Crystal	Symmetry	Case	Functional	Remark	Result
La+Ta co-substituted HfO$_{2}$ with the tetragonal P42/nmc structure (cation-site fractions: 12.5% La, 12.5% Ta)	-	fully relaxed, single Hf$_{24}$La$_{4}$Ta$_{4}$O$_{64}$ SQS	DFT (LDA)	not checked against measurements; the tetragonal cell is distorted, and is tetragonal only on average	smallest of the three pseudocubic lattice parameters 5.083 Å; intermediate edge length of the pseudocubic cell 5.101 Å; largest pseudocubic lattice parameter 5.156 Å
isolated neutral Al–Ir atom pair	-	lowest electronic state found, unrestricted calculation	scalar-relativistic LDA	unlike r2SCAN's	number of spin-up minus spin-down electrons with the atoms 1.6 Å apart 0.00
Rh(CH$_{2}$CHCH$_{2}$)$_{2}$* → Rh(CH$_{2}$CHCH$_{2}$)(CH$_{2}$CCH$_{2}$)* + H* step on the Si-terminated RhSi(011) slab (MnP prototype, axes b < a < c)	-	-	RPBE//rev-vdW-DF2	this method puts whole depositions too far uphill	reaction energy relative to isolated adsorbed species, without coadsorbate interactions -0.03 eV
zinc-blende GaP	F-43m	interstitial Ga, charge +2, spin 1/2, about Td symmetry, nucleus: Ga with 4 P at 2.33 to 2.47 Å and 1 Ga at 2.87 Å, 2.87 Å from the atom with the most spin, mean of 6 alike	hybrid DFT (HSE06)	the isotropic part lacks core polarization	principal value of A(⁶⁹Ga) closest to zero 125 MHz; ⁶⁹Ga A-tensor eigenvalue of intermediate magnitude 127 MHz; ⁶⁹Ga A-tensor eigenvalue of largest magnitude 136 MHz
a-Si$_{3}$N$_{4}$ with an areal density of 4.3 per nm² for NH$_{2}$ and 4.3 per nm² for NH	-	MoO2Cl2 adsorbed on a full inhibitor layer of acetylacetone (enol) (bound by Hacac + NH2* → C5H7O2* + NH3; 3.4 per nm²), 1.16 nm² supercell	transition-state theory on rev-vdW-DF2//r2SCAN+rVV10	not checked against measurements; one patch of a glass that a learned potential made; the slab has a lower form; with estimated vibrations	Arrhenius parameter E$_{a}$ of molecular desorption at 400 °C 0.70 eV; base-10 logarithm of the rate constant for desorption of the intact molecule in s⁻¹ at 250 °C 10.5; base-10 logarithm of the rate constant for desorption of the intact molecule in s⁻¹ at 400 °C 12.1; base-10 logarithm of the rate constant for desorption of the intact molecule in s⁻¹ at 550 °C 13.0
gaseous SrI2	-	name: strontium diiodide	ωB97M-V//ωB97X-D3(BJ)	-	Sr 5s character of the excess-electron orbital in the relaxed anion 70 %; I 5p character of the excess-electron orbital in the relaxed anion 5 %; fraction of the excess-electron orbital not spanned by the occupied free-atom shells at the anion equilibrium geometry 22 %; rms radius of the added electron's orbital at the anion equilibrium geometry 2.8 Å
protonation of adsorbed acac by HCOOH* to form Hacac* and HCOO* on Cu(111)	-	Hacac: acetylacetone (enol), acac: acetylacetonate	rev-vdW-DF2	this method missed its lab check; no saddle, as the path falls straight to the products; the top lies below the separated reactants or products	peak energy of the proposed reaction pathway with respect to the separately adsorbed reactants -0.10 eV
amorphous InGaZnO4 of low density (5.24 g/cm³)	-	O atom (bonded to 3 In; 3.35 Å from the defect) at interstitial H (charge +1; as a hydroxyl; nearest metals In at 2.6 Å, In at 2.6 Å, In at 2.9 Å, Ga at 3.1 Å and In at 3.1 Å)	DFT (r2SCAN)	not checked against measurements; a learned potential made the glass; without the cell's charged background, about 0.2 eV higher per unit of positive charge; with the core hole its sign may differ	initial-state contribution to the O 1s binding energy shift from the average over O atoms in the defect-free film 0.22 eV; O 1s binding energy shift in the initial-state approximation, relative to the same atom without the defect 0.09 eV
Ru(0001) surface with a 1/4 ML p(2×2) oxygen adlayer in hcp hollow sites	-	Cl atom (bonded to Hf) of intact adsorbed HfCl4, adsorbate coverage of 0.99 per nm²	PBEsol ΔSCF on r2SCAN+rVV10 geometries	not checked against measurements	Cl 2p3/2 binding energy shift relative to Cl bonded to Hf in gas-phase HfCl$_{4}$ (work function of the adsorbate-free surface added) -2.13 eV
a-In-Zn-O (cation ratio In:Zn = 1:1)	-	O atom (neighbours Zn at 1.93 Å (which has 4 O), Zn at 1.94 Å (4 O), Zn at 1.97 Å (4 O), Zn at 1.98 Å (5 O); 2.41 Å from the defect) at interstitial H (charge 0; as H on metal; nearest metals Zn at 1.8 Å, Zn at 1.8 Å, In at 3.6 Å, In at 3.6 Å and Zn at 3.6 Å)	LAK on r2SCAN geometries	a learned potential made the glass; this form is never the stable one in HSE06	isotropic hyperfine interaction constant of the ¹⁷O nucleus -53.0 MHz; smallest-magnitude principal component of the oxygen-17 hyperfine interaction -28.0 MHz; intermediate-magnitude principal value of the ¹⁷O hyperfine tensor -29.0 MHz; largest-magnitude principal value of the ¹⁷O hyperfine tensor -102 MHz
amorphous form of In$_{2}$O$_{3}$	-	O atom (bonded to 3 In at 2.07 to 2.14 Å), no defects, quench #1	r2SCAN with semicore states	such values missed their lab check; a learned potential made the glass	¹⁷O NMR quadrupolar coupling parameter C_Q -4.05 MHz
an isolated pair of neutral Cl and Tl atoms	-	lowest electronic state found, relative to the separate atoms	scalar-relativistic ωB97M-V	not checked against measurements	pair interaction energy at an interatomic distance of 0.3 Å 8035.5 eV; pair interaction energy at an interatomic distance of 0.35 Å 5424.2 eV; pair interaction energy at an interatomic distance of 0.4 Å 3772.6 eV; pair interaction energy at an interatomic distance of 0.45 Å 2683.5 eV; pair interaction energy at an interatomic distance of 0.5 Å 1956.1 eV; pair interaction energy at an interatomic distance of 0.6 Å 1110.7 eV
m-HfO$_{2}$	-	indium substituting for hafnium, charge 0, spin 1/2, about C1 symmetry, nucleus: Hf with 7 O at 2.03 to 2.27 Å, 4.68 Å from the atom with the most spin	r2SCAN on HSE06 geometries	a lower, rearranged state exists	spin-up minus spin-down electron count in the atom's Voronoi cell 0.002 electrons
aqueous conversion of [WO2(C2H4NO2)(OH)(H2O)] (distorted octahedral, singlet, ligand bound by 1 O on N and 1 carbonyl O, protonated at amide N) to [WO2(C2H4NO2)(OH)] (trigonal bipyramidal, singlet, ligand bound by 1 O on N and 1 carbonyl O, protonated at amide N)	-	balanced by liquid water; ligand, in any protonation state: acetohydroxamate	LC-ωPBE-D3(BJ)/SMD//B3LYP-D4 with no outer waters	not checked against measurements	change in standard Gibbs free energy at 25 °C 5.5 kJ mol⁻¹
isolated neutral Co–Rh atom pair	-	lowest-lying electronic state obtained	scalar-relativistic r2SCAN	-	HOMO eigenvalue at an interatomic distance of 1.3 Å -3.81 eV; HOMO eigenvalue at an interatomic distance of 1.4 Å -3.90 eV; HOMO eigenvalue at an interatomic distance of 1.5 Å -3.75 eV; HOMO eigenvalue at an interatomic distance of 1.6 Å -4.12 eV; HOMO eigenvalue at an interatomic distance of 1.8 Å -4.27 eV; HOMO eigenvalue at an interatomic distance of 2 Å -4.16 eV
Co-substituted polar orthorhombic ZrO$_{2}$ with Co on 9.38% of cation sites and 4.69% of the O sites vacant to compensate it	-	stress-free, one Zr$_{29}$Co$_{3}$O$_{61}$ SQS, monodomain, 1 = long axis, 3 = polarization direction with fluorite as the nonpolar reference	DFT (r2SCAN)	not checked against measurements	d33 piezoelectric coefficient -0.5 pm/V; d31 piezoelectric coefficient -0.7 pm/V; d32 piezoelectric coefficient -2.8 pm/V; d15 piezoelectric coefficient -1.2 pm/V; d24 piezoelectric coefficient 10.0 pm/V; d$_{33,f}$ with in-plane substrate clamping, along c -1.79 pm/V
the gas-phase reaction W(OEt)6 + H2O → W(OH)(OEt)5 + EtOH	-	-	r2SCAN-D4//PBE0-D3(BJ)	not checked against measurements	enthalpy of reaction at 298 K 15.0 kJ mol⁻¹
substitutional F at the O site in a-InGaZnO with In:Ga:Zn = 2:1:3	-	at the oxygen site bound to zinc at 1.98 and 2.02 Å and to indium at 2.07 and 2.23 Å prior to defect formation	DFT (r2SCAN)	a learned potential made the glass; not checked against measurements; one site in one model	reaction energy for filling the oxygen vacancy with ½F$_{2}$ (charge state 0 → +1, Fermi level at the CBM, negative if favorable) -4.58 eV; reaction energy for filling the oxygen vacancy with ½F$_{2}$ (charge state +2 → +1, Fermi level at the CBM, negative if favorable) -5.26 eV
Zr3Cu4Si4	Immm	r2SCAN structure, axes a < b < c	DFT (r2SCAN)	-	(ρ₀λ)_a, constant mean free path 22.9 ×10⁻¹⁶ Ω m²; product of bulk resistivity and electron mean free path for current along b, with constant mean free path 14.0 ×10⁻¹⁶ Ω m²; resistivity–mean free path product for transport along c, constant-λ approximation 19.9 ×10⁻¹⁶ Ω m²; resistivity-mean free path product ρλ in the constant-λ approximation (from the orientationally averaged conductivity) 18.2 ×10⁻¹⁶ Ω m²
amorphous MoO$_{3}$ with 4.1 × 10¹⁴ OH/cm² (model of Mo native oxide)	-	butanal adsorbed, 1.46 nm² supercell	r2SCAN+rVV10	one patch of a glass that a learned potential made	change in the cell's dipole moment on adsorption (positive if its positive end points outward) 0.58 e Å; ΔE$_{ZPE}$ of adsorption 0.07 eV; harmonic ΔS of adsorption at 250 °C and 1 bar -177 J/(mol K)
C1 W1	P$\bar{6}$m2	B randomly substituted for C, 2.9 defects per 100 lattice sites, i.e. 6% of the C sublattice	DFT-PBEsol	-	minimum interatomic distance r$_{min}$ for B-B pairs 4.07 Å; d$_{min}$(B–C) 2.82 Å; d$_{min}$(B–W) 2.20 Å; minimum interatomic distance r$_{min}$ for C-C pairs 2.81 Å; d$_{min}$(C–W) 2.18 Å; minimum interatomic distance r$_{min}$ for W-W pairs 2.82 Å
isolated neutral Li–Xe atom pair	-	collision: head-on, energy: CM frame, electronic state: lowest found	scalar-relativistic Hartree-Fock	not checked against measurements	closest-approach distance at 1 eV 2.229 Å; closest-approach distance at 3 eV 1.865 Å; closest-approach distance at 10 eV 1.496 Å; closest-approach distance at 30 eV 1.148 Å; closest-approach distance at 100 eV 0.800 Å; closest-approach distance at 300 eV 0.558 Å
reaction IrCp(CO)2* + O* → IrCp(CO)* + CO2* on Ir(111)	-	-	RPBE//rev-vdW-DF2	this method puts whole depositions too far uphill	reaction energy relative to isolated adsorbed species, without coadsorbate interactions -0.52 eV
Na5Sn2	R-3m	r2SCAN structure	r2SCAN + spin-orbit coupling	-	(ρ₀λ)_a, constant mean free path 31.4 ×10⁻¹⁶ Ω m²; resistivity–mean free path product for transport along c, constant-λ approximation 50.1 ×10⁻¹⁶ Ω m²; resistivity-mean free path product ρλ in the constant-λ approximation (from the orientationally averaged conductivity) 35.8 ×10⁻¹⁶ Ω m²
gaseous TaCl2(NH2)	-	name: amidodichlorotantalum	r2SCAN-D4//ωB97X-D3(BJ)	not checked against measurements; a ground state's spin is unsure	vertical ionisation energy (VIE) 7.39 eV; ionization energy (adiabatic) 6.84 eV; EA_vert 0.66 eV; adiabatic electron affinity (AEA) 0.73 eV; E(neutral) − E(anion) at the anion's equilibrium geometry 0.94 eV
clean (010)-oriented NiSi surface (Pnma convention, b shorter than a and c)	-	surface Ni atom (bonded to 4 Si, and to C and Zn of the adsorbate; 0.2 Å above the adsorbate-free surface's top heavy atom) beside reacted ZnMe2 (split into CH3Zn (on Ni and Si) and CH3 (on Si)), adsorbate coverage of 0.89 per nm²	PBEsol ΔSCF on r2SCAN+rVV10 geometries	its lab check passed, but had no case like this; the thin slab distorts; the surface is metastable, as it has a lower form; other products may be lower	XPS chemical shift of Ni 2p3/2 from the substrate component -0.74 eV
adsorbate-free Rh(111)	-	C atom (in CH3; bonded to 3 H, and to 2 Rh of the surface) of reacted GaMe3 (split into CH3Ga (on Rh) and 2 × CH3 (on Rh)), adsorbate coverage of 1.01 per nm²	r2SCAN on r2SCAN+rVV10 geometries	other products may be lower	ground-state Bader charge of C -0.25 e; Q$_{Bader}$ of C (final state, incl. core-hole charge) -1.10 e; Bader electrons gained by the adsorbate upon core-hole creation (overestimates the charge transfer) 0.78
near-interface Si vacancy in Si$_{3}$N$_{4}$/Si(001)	-	1.1 Å into the Si from interface 2, at a site bonded to 2 N + 2 Si, Fermi level at the VBM of Si, against Si	HISS	one site in one model; includes a wider rearrangement of the stack; not converged with the cell's size; not checked against measurements	formation energy (q = +1) 3.52 eV
SiHOC(CH$_{3}$)(CHC(CH$_{3}$)(O))* → acac* + SiH* on Mo(111)	-	acac: acetylacetonate	r2SCAN+rVV10//rev-vdW-DF2	not checked against measurements	reaction energy relative to isolated adsorbed species, without coadsorbate interactions -0.63 eV
isolated neutral Kr–Xe atom pair	-	lowest state found, referenced to the free atoms	scalar-relativistic r2SCAN	this method missed its lab check on noble gases' repulsion below 80 eV	pair interaction energy at an interatomic distance of 1.3 Å 91.64 eV; pair interaction energy at an interatomic distance of 1.4 Å 66.66 eV; pair interaction energy at an interatomic distance of 1.5 Å 48.96 eV; pair interaction energy at an interatomic distance of 1.6 Å 36.68 eV; pair interaction energy at an interatomic distance of 1.8 Å 21.14 eV; pair interaction energy at an interatomic distance of 2 Å 12.16 eV
hydroxylated monoclinic ZrO$_{2}$($\bar{1}$11) facet bearing 4.5 bridging OH groups per square nanometer	-	pyridine adsorbed, 1.33 nm² supercell	rev-vdW-DF2//r2SCAN+rVV10	not checked against measurements; includes a rearrangement of the surface	non-dissociative adsorption energy (negative if bound) -1.13 eV
zinc blende InP	-	beryllium substituting for indium, -1 charge state, 1 × 10²⁰ defects per cm³, excluding phonon scattering by free carriers	PBEsol (partly with r2SCAN force constants) + T-matrix and Boltzmann transport	the same calculation in r2SCAN missed its lab check on dopants that give free carriers; the defect's scattering is probably a little low	mean defect-induced phonon scattering rate at 0.5 THz 0.064 ns⁻¹; mean defect-induced phonon scattering rate at 1 THz 1.4 ns⁻¹; mean defect-induced phonon scattering rate at 1.5 THz 11 ns⁻¹; mean defect-induced phonon scattering rate at 2 THz 52 ns⁻¹; mean defect-induced phonon scattering rate at 3 THz 270 ns⁻¹